DFT results

PBEsol predicts that MgSc2SiN4 (I-42m) (in the unit cell of MgGa2SiN4) has a calculated minimum vertical band gap of 2.875 eV.
HSE06 gives Co2NiAg (P2_1/m) (remark: doubtful: the cell isn't fully relaxed) a volume per atom of 13.8 A^3/atom.
PBEsol predicts that Co2NiAl5 (R-3m) (4.5 GPa) has a volume per atom of 13.1 A^3/atom.
revTPSS predicts that a 2D slab of Ge2Bi2S5 (in the unit cell of Ge2Bi2Se5) has a CBM effective mass of 0.15 m₀.
PBEsol predicts that Zr3AlS (Cmcm) has a calculated band gap of 0.00 eV.
rMS-RPBEl gives V2TiS4Se2 (P3m1) a density of electronic states g(E) within roughly 0.2 eV on either side of the Fermi level of 0.278 states/eV per atom, a near-EF spin polarization of -37.21 % and a maximum site-projected spin moment of 1.012 μB.
r²SCAN predicts that Sc5Bi4S (Immm) has a density of electronic states g(E) within roughly 0.2 eV on either side of the Fermi level of 0.301 states/eV per atom.
r²SCAN+D3(BJ) gives C4Cl6 (R-3m) (4.5 GPa) a volume per atom of 17.8 A^3/atom.
r²SCAN predicts that Mg2Ni (Fm-3m) has an incompressibility of 58 GPa.
r²SCAN gives Ti2Pd5Cu (I4/mmm) a density ρ of 9.855 g/cm³, an average nearest-neighbor distance of 2.724 Å, an a of 5.553 Å, a unit-cell parameter c of 7.555 Å and an average nearest-neighbor distance at the 12-coordinate Ti site of 2.742 Å.
PBEsol gives GaAl2PAs2 (Imm2) (-3% (100) biaxial strain) a longest As–neighbour distance in the first coordination sphere of 2.429 Å and an out-of-plane strain ε⊥ for the (100) orientation of 2.095 %.
r²SCAN+rVV10 gives ZrW2SeS5 (Cm) a density ρ of 6.467 g/cm³, an average nearest-neighbor distance of 2.398 Å, an a of 5.743 Å, a unit-cell parameter b of 10.44 Å, a unit-cell parameter c of 5.979 Å and a lattice angle β of the conventional cell of 90.21 deg.
WC gives Ba4Zn3Al (Pmm2) (+1.5% shear, axes [100] and [001]) a calculated band gap of 0.00 eV.
r²SCAN+rVV10 gives ordered TiCoSi0.5Ge0.5 (Pmc2_1) (ordering with Pmc21 symmetry, 67% of pairs unlike) a calculated band gap of 0.00 eV.
HSE06 predicts that PtCo2CuAl4 (R-3m) (remark: doubtful: it includes the strain energy of another functional's geometry) has an E_f of -0.52 eV atom⁻¹.
vdW-DF-cx gives C24H28N2O4 (C2/c) (1 GPa) a CBM effective mass of 1.59 m₀.
As measured, unstrained SiC (β (cubic, diamond-type), F-43m) has a band gap of 2.2 eV. GLLB-SC predicts that beta-SiC (ε_biax = +2% in the (111) plane, all other strains zero) has a calculated band gap of 2.38 eV.
HSE06+D3 predicts that In6TeSe2S3 (P3m1) (under uniaxial strain of -1% in the [11-20] direction) has a calculated band gap of 0.68 eV.
optB88-vdW predicts that LaFeCuAl5 (Imm2) (+2.25% shear, axes [001] and [010]) has a calculated band gap of 0.00 eV.
LDA+U gives Li8SnGeO8 (Amm2) a calculated minimum vertical band gap of 3.216 eV.
rev-vdW-DF2 gives CSe (Pnma) (at 0.5 GPa) a strong-absorption onset (α = 10 μm⁻¹) of 1.994 eV, a reflectance at 589 nm of 32.47 %, a real part of the complex refractive index at 589 nm of 3.505, an absorption index k at 589 nm of 0.682, a real part of the complex refractive index at 193 nm of 1.166 and an absorption index k at 193 nm of 0.273.
As measured, unstrained TiO2 (anatase, I41/amd) has a hole mass of 0.8 m_e (298 K). GLLB-SC predicts that baddeleyite-type TiO2 (P2_1/c) (under uniaxial strain of +2% in the [010] direction) has a harmonic mean of the directional hole effective masses of 1.157 m₀.
PBEsol predicts that Li2CaNb2O7 (I4/mmm) has a CBM effective mass of 0.41 m₀.
r²SCAN gives ordered KTa0.5Nb0.5O3 (R3m) a volume per atom of 12.8 A^3/atom.